1. amorphous InGaZnO<sub>4</sub> quenched at 3 K/ps, Ga atom (bonded to 4 O; 3.87 Å from the defect) (the higher in shift of 2 such) at interstitial H (charge -1; as H on metal; nearest metals Zn at 1.8 Å, In at 1.9 Å, Zn at 2.5 Å, In at 3.4 Å and Zn at 3.5 Å): r²SCAN (remark: not checked against measurements; a learned potential made the glass; usually not the lowest form at this charge; includes a lasting rearrangement of the glass; without the cell's charged background, about 0.2 eV higher per unit of positive charge; with the core hole its sign may differ) initial-state Ga 1s binding-energy shift (relative to its element's mean in the defect-free film) 0.10 eV, initial-state Ga 1s binding-energy shift (relative to the same atom without the defect) 0.10 eV
2. amorphous In-Ga-Zn-O (In:Ga:Zn = 1:3:2), Ga atom (with a share of the trapped electrons; neighbours O at 1.86, 1.89 and 1.90 Å; nearest metal Ga at 2.51 Å; 1.6 Å from the defect) at an O vacancy (charge 0; the missing O was bonded to 1 In and 2 Ga; nearest metals Ga at 1.5 Å, Ga at 1.6 Å, In at 2.7 Å, Zn at 3.3 Å and In at 3.5 Å): r²SCAN (remark: not checked against measurements; a learned potential made the glass; with the core hole its sign may differ) initial-state Ga 1s binding-energy shift (relative to its element's mean in the defect-free film) 0.30 eV, initial-state Ga 1s binding-energy shift (relative to the same atom without the defect) 0.00 eV